rhombohedral AlGaIn3N5 in R3m / PBE / calculated gap between filled and empty levels: 0.084 eV